First-principles data

Q: What does r2SCAN give for Gd$_{2}$Ir$_{3}$Si$_{5}$ (Ibam)?
A: The maximum local magnetic moment is 7.05 μ_B, the μ$_{0M}$ is 0.00 T, the spin polarization ratio at the Fermi energy (absolute value) is 0.0 % and the energy advantage of parallel spin alignment over the best alternative arrangement is -6 meV per magnetic atom.

Task: estimate the r2SCAN result for Bi$_{2}$O$_{2}$(CN$_{2}$) (Fmmm).
Answer: formation energy from the elements -0.4 eV per atom

Task: estimate the r2SCAN0 result for BOF (P41).
Answer: calculated lowest direct bandgap 10.24 eV, crystallographic density D$_{x}$ 2.08 g/cc and formation energy ΔE$_{cp}$ relative to the most competing phases 40 meV atom⁻¹

Q: What does PBE give for Hf$_{7}$B$_{4}$N$_{5}$ (R$\bar{3}$m)?
A: The magnetic moment is 0.0 μ_B/atom.

Q: What does r2SCAN+rVV10 give for LaVO$_{3}$ (Pnma)?
A: The magnetic moment is 0.0 μ_B/atom.

Task: estimate the r2SCAN+U result for Mn$_{2}$O(AsO$_{4}$) (C2/c) (remark: the magnetic order is undecided).
Answer: maximum local magnetic moment 4.21 μ_B, μ$_{0M}$ 0.12 T and energy advantage of parallel spin alignment over the best alternative arrangement -16.8 meV per magnetic atom

Q: What does HSE06 give for Mg$_{2}$ZnAs$_{2}$ (P3m1)?
A: The magnetic moment is 0.0 μ_B/atom.

Task: estimate the HSE06 result for Mg$_{2}$SCl$_{2}$ (P$\bar{3}$m1).
Answer: calculated energy gap 5.1 eV